Computed values

- ZnBeS2 (Pna21, No. 33), p-type conduction: r2SCAN with spin–orbit coupling thermoelectric power (TEP) at 600 K with doping of 1e+18 per cubic centimetre 657 μV/K, thermoelectric power (TEP) at 600 K with doping of 1e+19 per cubic centimetre 460 μV/K, thermoelectric power (TEP) at 600 K with doping of 1e+20 per cubic centimetre 268 μV/K, thermoelectric power (TEP) at 600 K with doping of 1e+21 per cubic centimetre 114 μV/K
- Cs3HSe2O8 phase III, n-type carriers: r2SCAN with spin–orbit coupling thermoelectric power (TEP) at 600 K with doping of 1e+18 per cubic centimetre -510 μV/K, thermoelectric power (TEP) at 600 K with doping of 1e+19 per cubic centimetre -314 μV/K, thermoelectric power (TEP) at 600 K with doping of 1e+20 per cubic centimetre -137 μV/K
- AlSiS (R-3m), holes: r2SCAN with spin–orbit coupling (remark: The undoped crystal's own electrons and holes change the coefficient by 10 μV/K or more up to 10¹⁸ per cm³ at 900 K, and the second set's often at heavier doping and lower temperature too. Those values hang on the gap, and on giving electrons and holes the same relaxation time. r2SCAN usually makes a gap too narrow. HSE06 gives these bands a gap of 1.47 eV) thermoelectric power (TEP) at 600 K with doping of 1e+18 per cubic centimetre 585 μV/K, thermoelectric power (TEP) at 600 K with doping of 1e+19 per cubic centimetre 387 μV/K, thermoelectric power (TEP) at 600 K with doping of 1e+20 per cubic centimetre 190 μV/K, thermoelectric power (TEP) at 600 K with doping of 1e+21 per cubic centimetre 32 μV/K
- CsLiBr2 (P4/nmm, No. 129), n-type carriers: r2SCAN with spin–orbit coupling thermoelectric power (TEP) at 600 K with doping of 1e+18 per cubic centimetre -454 μV/K, thermoelectric power (TEP) at 600 K with doping of 1e+19 per cubic centimetre -261 μV/K, thermoelectric power (TEP) at 600 K with doping of 1e+20 per cubic centimetre -100 μV/K
- Ba2TiS4 (Pnma), holes: HSE06 with spin–orbit coupling thermoelectric power (TEP) at 600 K with doping of 1e+18 per cubic centimetre 683 μV/K, thermoelectric power (TEP) at 600 K with doping of 1e+19 per cubic centimetre 485 μV/K, thermoelectric power (TEP) at 600 K with doping of 1e+20 per cubic centimetre 295 μV/K, thermoelectric power (TEP) at 600 K with doping of 1e+21 per cubic centimetre 132 μV/K
- zinc-blende InP (F-43m), holes: HSE06 with spin–orbit coupling thermoelectric power (TEP) at 600 K with doping of 1e+18 per cubic centimetre 614 μV/K, thermoelectric power (TEP) at 600 K with doping of 1e+19 per cubic centimetre 417 μV/K, thermoelectric power (TEP) at 600 K with doping of 1e+20 per cubic centimetre 230 μV/K, thermoelectric power (TEP) at 600 K with doping of 1e+21 per cubic centimetre 84 μV/K
- Sc2WO6 (P321, No. 150), n-type carriers: HSE06 with spin–orbit coupling thermoelectric power (TEP) at 600 K with doping of 1e+18 per cubic centimetre -662 μV/K, thermoelectric power (TEP) at 600 K with doping of 1e+19 per cubic centimetre -464 μV/K, thermoelectric power (TEP) at 600 K with doping of 1e+20 per cubic centimetre -268 μV/K, thermoelectric power (TEP) at 600 K with doping of 1e+21 per cubic centimetre -91 μV/K
- K2CuVS4 (Fddd, No. 70), n-type carriers: r2SCAN with spin–orbit coupling (remark: The undoped crystal's own electrons and holes change the coefficient by 10 μV/K or more up to 10¹⁸ per cm³ at 900 K, and the second set's often at heavier doping and lower temperature too. Those values hang on the gap, and on giving electrons and holes the same relaxation time. r2SCAN usually makes a gap too narrow. HSE06 gives these bands a gap of 2.29 eV) thermoelectric power (TEP) at 600 K with doping of 1e+18 per cubic centimetre -744 μV/K, thermoelectric power (TEP) at 600 K with doping of 1e+19 per cubic centimetre -546 μV/K, thermoelectric power (TEP) at 600 K with doping of 1e+20 per cubic centimetre -348 μV/K, thermoelectric power (TEP) at 600 K with doping of 1e+21 per cubic centimetre -156 μV/K
- Mg2ZnTeO6 (R3), electrons: HSE06 with spin–orbit coupling thermoelectric power (TEP) at 600 K with doping of 1e+18 per cubic centimetre -459 μV/K, thermoelectric power (TEP) at 600 K with doping of 1e+19 per cubic centimetre -265 μV/K, thermoelectric power (TEP) at 600 K with doping of 1e+20 per cubic centimetre -101 μV/K
- K2AuP (Cmcm, No. 63), p-type conduction: r2SCAN with spin–orbit coupling (remark: The undoped crystal's own electrons and holes change the coefficient by 10 μV/K or more up to 10¹⁹ per cm³ at 900 K, and the second set's often at heavier doping and lower temperature too. Those values hang on the gap, and on giving electrons and holes the same relaxation time. r2SCAN usually makes a gap too narrow. HSE06 gives these bands a gap of 1.41 eV) thermoelectric power (TEP) at 600 K with doping of 1e+18 per cubic centimetre 743 μV/K, thermoelectric power (TEP) at 600 K with doping of 1e+19 per cubic centimetre 545 μV/K, thermoelectric power (TEP) at 600 K with doping of 1e+20 per cubic centimetre 348 μV/K, thermoelectric power (TEP) at 600 K with doping of 1e+21 per cubic centimetre 160 μV/K
- Sr3ScRhO6 (R-3c, No. 167), n-type carriers: r2SCAN with spin–orbit coupling (remark: The electrons are so heavy that they may hop rather than move in bands, which the calculation assumes) thermoelectric power (TEP) at 600 K with doping of 1e+18 per cubic centimetre -851 μV/K, thermoelectric power (TEP) at 600 K with doping of 1e+19 per cubic centimetre -653 μV/K, thermoelectric power (TEP) at 600 K with doping of 1e+20 per cubic centimetre -455 μV/K, thermoelectric power (TEP) at 600 K with doping of 1e+21 per cubic centimetre -258 μV/K
- Cd2UO5 (C2/c), electrons: r2SCAN with spin–orbit coupling (remark: The electrons are so heavy that they may hop rather than move in bands, which the calculation assumes) thermoelectric power (TEP) at 600 K with doping of 1e+18 per cubic centimetre -816 μV/K, thermoelectric power (TEP) at 600 K with doping of 1e+19 per cubic centimetre -618 μV/K, thermoelectric power (TEP) at 600 K with doping of 1e+20 per cubic centimetre -419 μV/K, thermoelectric power (TEP) at 600 K with doping of 1e+21 per cubic centimetre -216 μV/K
- Mg2ZrO4 (C2/m, No. 12), n-type carriers: HSE06 with spin–orbit coupling thermoelectric power (TEP) at 600 K with doping of 1e+18 per cubic centimetre -587 μV/K, thermoelectric power (TEP) at 600 K with doping of 1e+19 per cubic centimetre -391 μV/K, thermoelectric power (TEP) at 600 K with doping of 1e+20 per cubic centimetre -208 μV/K, thermoelectric power (TEP) at 600 K with doping of 1e+21 per cubic centimetre -91 μV/K
- BaZnAs2O7 (P21/c, No. 14), p-type conduction: r2SCAN with spin–orbit coupling (remark: The holes are so heavy that they may hop rather than move in bands, which the calculation assumes) thermoelectric power (TEP) at 600 K with doping of 1e+18 per cubic centimetre 791 μV/K, thermoelectric power (TEP) at 600 K with doping of 1e+19 per cubic centimetre 592 μV/K, thermoelectric power (TEP) at 600 K with doping of 1e+20 per cubic centimetre 394 μV/K, thermoelectric power (TEP) at 600 K with doping of 1e+21 per cubic centimetre 196 μV/K
- SrCa3Ge2 (Pmc21, No. 26), p-type conduction: HSE06 with spin–orbit coupling thermoelectric power (TEP) at 600 K with doping of 1e+18 per cubic centimetre 568 μV/K, thermoelectric power (TEP) at 600 K with doping of 1e+19 per cubic centimetre 372 μV/K, thermoelectric power (TEP) at 600 K with doping of 1e+20 per cubic centimetre 186 μV/K, thermoelectric power (TEP) at 600 K with doping of 1e+21 per cubic centimetre 65 μV/K
- orthorhombic AgInS2, p-type conduction: r2SCAN with spin–orbit coupling (remark: The undoped crystal's own electrons and holes change the coefficient by 10 μV/K or more up to 10¹⁸ per cm³ at 900 K, and the second set's often at heavier doping and lower temperature too. Those values hang on the gap, and on giving electrons and holes the same relaxation time. r2SCAN usually makes a gap too narrow. HSE06 gives these bands a gap of 1.61 eV) thermoelectric power (TEP) at 600 K with doping of 1e+18 per cubic centimetre 675 μV/K, thermoelectric power (TEP) at 600 K with doping of 1e+19 per cubic centimetre 478 μV/K, thermoelectric power (TEP) at 600 K with doping of 1e+20 per cubic centimetre 288 μV/K, thermoelectric power (TEP) at 600 K with doping of 1e+21 per cubic centimetre 126 μV/K
- Ba6SrZr(BO3)6 (R-3, No. 148), n-type carriers: r2SCAN with spin–orbit coupling (remark: The electrons are so heavy that they may hop rather than move in bands, which the calculation assumes) thermoelectric power (TEP) at 600 K with doping of 1e+18 per cubic centimetre -783 μV/K, thermoelectric power (TEP) at 600 K with doping of 1e+19 per cubic centimetre -584 μV/K, thermoelectric power (TEP) at 600 K with doping of 1e+20 per cubic centimetre -386 μV/K, thermoelectric power (TEP) at 600 K with doping of 1e+21 per cubic centimetre -186 μV/K
- Cd(BH4)2 (P42nm), electrons: HSE06 with spin–orbit coupling thermoelectric power (TEP) at 600 K with doping of 1e+18 per cubic centimetre -482 μV/K, thermoelectric power (TEP) at 600 K with doping of 1e+19 per cubic centimetre -288 μV/K, thermoelectric power (TEP) at 600 K with doping of 1e+20 per cubic centimetre -128 μV/K
- Cd4Te3Se (P-43m, No. 215), p-type conduction: HSE06 with spin–orbit coupling thermoelectric power (TEP) at 600 K with doping of 1e+18 per cubic centimetre 568 μV/K, thermoelectric power (TEP) at 600 K with doping of 1e+19 per cubic centimetre 371 μV/K, thermoelectric power (TEP) at 600 K with doping of 1e+20 per cubic centimetre 186 μV/K, thermoelectric power (TEP) at 600 K with doping of 1e+21 per cubic centimetre 65 μV/K
- Sn3F8 (P21/c), holes: HSE06 with spin–orbit coupling thermoelectric power (TEP) at 600 K with doping of 1e+18 per cubic centimetre 754 μV/K, thermoelectric power (TEP) at 600 K with doping of 1e+19 per cubic centimetre 556 μV/K, thermoelectric power (TEP) at 600 K with doping of 1e+20 per cubic centimetre 358 μV/K, thermoelectric power (TEP) at 600 K with doping of 1e+21 per cubic centimetre 164 μV/K
- Ba2MgO3 (C2/c, No. 15), n-type carriers: HSE06 with spin–orbit coupling thermoelectric power (TEP) at 600 K with doping of 1e+18 per cubic centimetre -690 μV/K, thermoelectric power (TEP) at 600 K with doping of 1e+19 per cubic centimetre -492 μV/K, thermoelectric power (TEP) at 600 K with doping of 1e+20 per cubic centimetre -295 μV/K, thermoelectric power (TEP) at 600 K with doping of 1e+21 per cubic centimetre -111 μV/K
- Sr3Ga2O6 (I4/mmm), holes: r2SCAN with spin–orbit coupling thermoelectric power (TEP) at 600 K with doping of 1e+18 per cubic centimetre 650 μV/K, thermoelectric power (TEP) at 600 K with doping of 1e+19 per cubic centimetre 452 μV/K, thermoelectric power (TEP) at 600 K with doping of 1e+20 per cubic centimetre 259 μV/K, thermoelectric power (TEP) at 600 K with doping of 1e+21 per cubic centimetre 110 μV/K
- WO(P2O7) (Pnma), holes: HSE06 with spin–orbit coupling (remark: The holes are so heavy that they may hop rather than move in bands, which the calculation assumes) thermoelectric power (TEP) at 600 K with doping of 1e+18 per cubic centimetre 762 μV/K, thermoelectric power (TEP) at 600 K with doping of 1e+19 per cubic centimetre 564 μV/K, thermoelectric power (TEP) at 600 K with doping of 1e+20 per cubic centimetre 366 μV/K, thermoelectric power (TEP) at 600 K with doping of 1e+21 per cubic centimetre 169 μV/K
- Ag2Al2TeS3 (C2, No. 5), n-type carriers: r2SCAN with spin–orbit coupling thermoelectric power (TEP) at 600 K with doping of 1e+18 per cubic centimetre -398 μV/K, thermoelectric power (TEP) at 600 K with doping of 1e+19 per cubic centimetre -209 μV/K, thermoelectric power (TEP) at 600 K with doping of 1e+20 per cubic centimetre -70 μV/K